When Cr3Si-type V₃Ge (+1.5% uniaxial strain along [110]) is calculated with PET-MAD-S 1.6 (machine-learned potential), the energy relative to the unstrained cell is 1.570 meV/atom and the uniaxial stress, positive in tension is 2.551 GPa.
When Sn₂Si₅C in I-4, no. 82 (+3.6% biaxial strain in the (001) plane) is calculated with vdW-DF-cx, the energy relative to the unstrained cell is 20.08 meV/atom and the mean in-plane stress, positive in tension is 3.945 GPa.
We ran DFT-PBEsol on LaCoGe in P4/nmm, no. 129 (-2.25% biaxial strain in the (001) plane, other dimensions held) (remark: doubtful) and found that its energy relative to the unstrained cell is 12.92 meV/atom.
When C18H16N2O4 in P-1 (-3% biaxial strain in the (100) plane) is calculated with rVV10, the energy relative to the unstrained cell is 0.908 meV/atom and the mean in-plane stress, positive in tension is -0.566 GPa.
We ran MACE-MPA-0+D3(BJ) (machine-learned potential) on InAlO₃ in R3c, no. 161 (-3% biaxial strain in the (10-10) plane) and found that its energy relative to the unstrained cell is 17.81 meV/atom and its mean in-plane stress, positive in tension is -9.438 GPa.
When Ga₃PAsSb in P3m1, no. 156 (-1% uniaxial strain along [0001]) is calculated with DFT-r2SCAN, the energy relative to the unstrained cell is 1.043 meV/atom and the uniaxial stress, positive in tension is -1.355 GPa.
We ran PET-OMat-S (machine-learned potential) on MgCd₂Zn₃Te₆ in Cm, no. 8 (-1.5% biaxial strain in the (010) plane) and found that its energy relative to the unstrained cell is 3.158 meV/atom and its mean in-plane stress, positive in tension is -1.047 GPa.
We ran MACE-MPA-0 (machine-learned potential) on Sc₄IrNi₂Zn in R-3m, no. 166 (-1% uniaxial strain along [1-100]) and found that its energy relative to the unstrained cell is 0.668 meV/atom and its uniaxial stress, positive in tension is -1.276 GPa.
When Ca3CuN2O in P4/mmm (+1% uniaxial strain along [001]) is calculated with SevenNet-l3i5 (machine-learned potential), the energy relative to the unstrained cell is 0.653 meV/atom and the uniaxial stress, positive in tension is 1.331 GPa.
When A15 tungsten (+1% uniaxial strain along [111]) is calculated with SevenNet-l3i5 (machine-learned potential), the energy relative to the unstrained cell is 0.954 meV/atom and the uniaxial stress, positive in tension is 1.862 GPa.
We ran DFT-PBEsol on CdZn₂O₃ in P3m1, no. 156 (+2.25% biaxial strain in the (10-10) plane, other dimensions held) and found that its energy relative to the unstrained cell is 10.15 meV/atom and its mean in-plane stress, positive in tension is 6.060 GPa.
We ran r2SCAN+D3(BJ) on Cd₂Al₂Se₃Te₂ in P-3m1, no. 164 (+3% biaxial strain in the (0001) plane) and found that its energy relative to the unstrained cell is 14.38 meV/atom and its mean in-plane stress, positive in tension is 2.822 GPa.